r²SCAN+rVV10 run on NiCl2 (10-14), ligand transfer Cl* + Ga(CH3)3 → CH3* + GaCl(CH3)2, which hands CH3 to a top Ni atom (originally bonded to 5 Cl), in-plane supercell area: 1.44 nm2 (remark: not checked against measurements; its electronic state is in doubt; the product has a lower form) finished: reaction energy ΔE = E(separated products) − E(separated reactants) = 1.29 eV, ΔE_des of the gaseous product = 0.86 eV
r²SCAN-D4//ωB97X-D3(BJ) run on gas-phase ligand exchange via proton transfer TaI5 + HN(CH3)2 → Ta(N(CH3)2)I4 + HI (remark: the same calculation in ωB97M-V missed its lab check on transition metals' reaction enthalpies) finished: Δ_rH(298 K) = -11.3 kJ/mol
DFT-LDA run on rock-salt-structured SrO with Sr-site Mg substitution (1 in 16 f.u.), R3m, stress-free, axes a_pc ≤ b_pc ≤ c_pc (remark: not checked against measurements; includes local shifts around the defects) finished: mean Sr polar displacement along the a axis = 0.024 Å, b component of the average Sr polar displacement = 0.024 Å, avg. Sr polar shift ∥ c = 0.024 Å, ionic polarization P_ion (nominal charges) = 6.3 μC/cm²
r²SCAN on HSE06 geometries run on α-quartz SiO2, Ge-for-Si substitution complexed with a Zr-for-Si substitution, charge -1, spin 1/2, about C1 symmetry, nucleus: O with 2 Si at 1.61 to 1.62 Å, 3.2 Å from the atom with the most spin (remark: a lower, rearranged state exists) finished: ¹⁷O nuclear quadrupole coupling e²Qq/h = -5.51 MHz, Voronoi atomic spin population ρ = 0.016 electrons
a mean-field microkinetic model on rev-vdW-DF2 (worse than guessing on published processes) run on thermal ALD of Cu on Cu(111) from [Cu(iPr-amd)]2, then CH3CH2I, then H2, doses: 10 Pa for 2 s then 100 Pa for 10 s then 100 Pa for 10 s, with 5 s purges, iPr-amd: N,N'-diisopropylacetamidinate (remark: this model missed its lab check; the precursor already loosens a ligand as it lands; the model has no sink for the precursor's carbon, so any that stays limits growth; no sign that the precursor is stable; rests on which adsorbates are assumed to crowd each other; near this end, growth that counts as self-limited may still rise with the dose) finished: highest temperature of the ALD window, scanned from 50 to 400 °C = 75 °C
r²SCAN-D4//ωB97X-D3(BJ) run on the gas-phase ion-pair formation e⁻ + Pd(OH)(Me-amd) → Pd(OH)⁻ + Me-amd⁺ (rearranged) + e⁻, Me-amd: N,N'-dimethylacetamidinato (remark: not checked against measurements) finished: E_th (thermochemical, 0 K) = 9.79 eV
rev-vdW-DF2 run on CH3CH2I adsorbed on Rh(111) precovered with 5.0 I per nm², 1.01 nm² cell (remark: this method missed its lab check on clean surfaces) finished: ΔE_ads (negative for stable adsorption) = -0.56 eV, ΔE_ads relative to the clean surface (positive = weaker adsorption) = 0.77 eV
HISS run on 4H-SiC (No. 186), C interstitial complexed with an O interstitial, total spin moment of 1 μB in the -1 charge state and 0 μB in the -2 charge state (remark: this method missed its lab check) finished: double acceptor level (−1/−2) above E_v = 3.38 eV, double acceptor level (−1/−2) below E_c = 0.31 eV